Calculated properties

Task: estimate the MEAM (force field) result for wurtzite AlN (P63mc) (+2.4% uniaxial strain along [0001], other dimensions held).
Answer: elastic strain energy 6.578 meV/atom and stress along the uniaxial loading direction (positive for tension) 8.315 GPa

Task: estimate the PBE result for AgCuGa₂Se₄ (I-4, tetragonal) (+1% (001) biaxial strain).
Answer: elastic strain energy 0.908 meV/atom and half-trace of the in-plane stress tensor (compression negative) 0.607 GPa

Task: estimate the SevenNet-l3i5 (machine-learned potential) result for a 2D sheet of ZrSnS₂Se₂ (ε_biax = -1.2% in plane).
Answer: elastic strain energy 2.518 meV/atom and mean in-plane 2D stress (positive = tensile) -0.848 N/m

Task: estimate the PET-OMat-S (machine-learned potential) result for Ta₂NbVO₁₀ (Pm, monoclinic) (-1.6% (001) biaxial strain).
Answer: elastic strain energy 5.109 meV/atom and half-trace of the in-plane stress tensor (compression negative) -3.845 GPa

Task: estimate the PET-MAD-S 1.6 (machine-learned potential) result for BST50 (BaSrTi₂O₆) (P4/mmm, tetragonal) (-3% (110) biaxial strain).
Answer: elastic strain energy 27.44 meV/atom and half-trace of the in-plane stress tensor (compression negative) -12.52 GPa

Q: What does PET-OMAD-S (machine-learned potential) give for aluminum antimonate (AlSbO₄) (P3₁21, trigonal) (-3% (0001) biaxial strain)?
A: The elastic strain energy is 3.402 meV/atom and the half-trace of the in-plane stress tensor (compression negative) is -1.236 GPa.

Task: estimate the PBEsol result for rutile tin dioxide (uniaxially strained by +2% along [001], zero transverse strain).
Answer: elastic strain energy 5.508 meV/atom and stress along the uniaxial loading direction (positive for tension) 7.516 GPa

Task: estimate the MACE-MPA-0 (machine-learned potential) result for Ti₃GeO₈ (P3m1, trigonal) (+2% (11-20) biaxial strain).
Answer: elastic strain energy 4.298 meV/atom and half-trace of the in-plane stress tensor (compression negative) 1.543 GPa

Task: estimate the PET-OMat-S (machine-learned potential) result for Fe₂Co₂PdNi₃ (Pmm2, orthorhombic) (sheared by +4.5% between the [100] and [010] axes).
Answer: elastic strain energy 9.153 meV/atom and τ 5.634 GPa

Task: estimate the MACE-MPA-0 (machine-learned potential) result for Mo₂CoS₄ (C2/m, monoclinic) (+1.5% (001) biaxial strain).
Answer: elastic strain energy 3.698 meV/atom and half-trace of the in-plane stress tensor (compression negative) 2.461 GPa

Q: What does rev-vdW-DF2 give for HfPtS₄ (P2/m, monoclinic) (+2.4% biaxial strain parallel to (100), zero out-of-plane strain)?
A: The elastic strain energy is 10.53 meV/atom and the half-trace of the in-plane stress tensor (compression negative) is 3.504 GPa.

Task: estimate the PBEsol result for W₃MoO₁₂ (I4mm, tetragonal) (-1.5% (100) biaxial strain).
Answer: elastic strain energy 10.21 meV/atom and half-trace of the in-plane stress tensor (compression negative) -7.759 GPa